Compound, Space group, System, Theory, Remark, Result
monoclinic CaSnAs2O8, C2/m, "neutral missing arsenic atom, supercell of 48 atoms", r2SCAN+rVV10, doubtful, calculated largest eigenvalue gap in the neighborhood of the Fermi level 1.284 eV
BaAgAlGa2, C2, -, SevenNet-l3i5 (machine-learned potential), -, atomic volume 23.4 Å³/atom
UReB3, P63/mmc, "Zr substituting for U, 1 in 6", r2SCAN, -, substitution energy -0.24 eV
tetragonal PH4I, P4/nmm, "isolated sheet, number of layers: 1", vdW-DF-C09, -, cleavage energy 0.70 J/m^2
tetragonal Ta2WAl, P4/mmm, "germanium-for-aluminum substitution, substitution level 1/8", PBEsol, -, substitution energy 0.04 eV
hexagonal plutonium trichloride (PuCl3), P6_3/m, "calcium-for-plutonium substitution, substitution level 1/6", r2SCAN, doubtful: it includes the strain energy of another functional's geometry, substitution energy -0.11 eV
tetragonal Sr2PtZn7, P-4m2, "neutral missing zinc atom (site 5 of 5), supercell of 30 atoms", r2SCAN+SOC, -, electronic density of states near the Fermi level (within about 0.4 eV) 0.429 states/eV per atom
YRh4Ge2, P42/mnm, "(001) surface, 9.6 Å film", PET-OMAD-S (machine-learned potential), -, specific surface energy 2.01 J/m^2
Ba2LaNbO6, C2/m, "Sb substituting for Nb, 1 in 4", HSE06, -, calculated largest eigenvalue gap in the neighborhood of the Fermi level 4.672 eV; calculated energy of the lowest unoccupied state relative to the highest occupied state 4.672 eV
monoclinic Sr3Au9Ag2, C2/m, "nickel-for-gold substitution (8-fold site), substitution level 1/18", PBEsol, -, electronic density of states near the Fermi level (within about 0.4 eV) 0.346 states/eV per atom
hexagonal Sc2ZrAl6, P6/mmm, -, PBEsol, without LO-TO splitting, highest phonon wavenumber at q = 0 (without LO–TO splitting) 419 cm^-1
CaMo2O6, C2/m, -, r2SCAN, doubtful, enthalpy of formation -2.41 eV atom⁻¹
(101) tetragonal V8Ru surface, I4/mmm, 11.2 Å thin film, HSE06, -, calculated E_gap 0.00 eV
triclinic LaY3Cu4S4Te4, P1, -, PBEsol, -, average electron effective mass 0.40 m_e
SrNiCuSi, R3m, -, SevenNet-0 (machine-learned potential), without LO-TO splitting, highest phonon wavenumber at q = 0 (without LO–TO splitting) 344 cm^-1
tetragonal palladium(II) oxychloride (Pd2OCl2), I4_1/amd, "neutral missing chlorine atom, supercell of 30 atoms", r2SCAN, -, total spin moment per cell 1 μ_B; largest local magnetic moment (spin contribution) 0.231 μ_B
tetragonal In2Se5, I4/m, -, PBEsol, -, bulk modulus 24 GPa
monoclinic Ba2LaCu5S6, C2/m, "neutral missing sulfur atom (3-fold site), pure-element reservoirs, 42-atom supercell", PET-OMat-S (machine-learned potential), -, defect formation enthalpy ΔH_f 2.68 eV
tetragonal strontium selenate (SrSeO4), I4_1/a, "(001) slab, 12.1 Å thin film", LDA, -, EA 3.75 eV
La2Ni4P3, I-4m2, "(100) surface, 5.9 Å film", r2SCAN+rVV10, -, specific surface energy 1.74 J/m^2
triclinic RaI4, P-1, "bromine-for-iodine substitution (site 2 of 4), substitution level 1/24", r2SCAN+D3(BJ)-ATM, doubtful: it includes the strain energy of another functional's geometry, substitution energy -0.41 eV
(010) orthorhombic Y3Si surface, Pnma, 13.6 Å thin film, PBEsol, -, specific surface energy 1.20 J/m^2
(11-20) rhombohedral SrPdF6 surface, R-3m, 14.5 Å thin film, r2SCAN, -, ionisation energy 8.91 eV
(11-20) hexagonal SrHOBr surface, P6_3mc, 6.2 Å thin film, PBEsol, -, specific surface energy 0.43 J/m^2
tetragonal MgCdZn2S4, I-42m, -, PET-OMAD-S (machine-learned potential), -, enthalpy of formation -0.91 eV atom⁻¹
cubic HfCrFeAl, F-43m, "nickel-for-iron substitution, substitution level 1/8", SevenNet-0+D3(BJ) (machine-learned potential), -, substitution energy -0.24 eV
TiV5, Cmmm, "(100) surface, 10.8 Å film", optB88-vdW, doubtful: it includes the strain energy of another functional's geometry, specific surface energy 2.51 J/m^2
Ga8P3As5, R3m, -, r2SCAN, -, lattice parameter a 3.950 Å; c-axis lattice parameter 77.40 Å
rhombohedral LaScSe2, R-3m, -, r2SCAN, -, atomic volume 24.2 Å³/atom
tetragonal Y3Cu2Au, P4/mmm, -, HSE06, -, electronic density of states near the Fermi level (within about 0.4 eV) 0.520 states/eV per atom
tetragonal TaV3Cr2Co2, I4mm, -, PET-OMat-S (machine-learned potential), -, shear sound speed (polycrystalline) 2.697 km s⁻¹; θ_D^el 385.9 K
LaIrGe2Si, I4mm, "neutral Si-on-Ge antisite, 25-atom cell, from the pure elements", PET-OMat-S (machine-learned potential), -, defect formation enthalpy ΔH_f -0.21 eV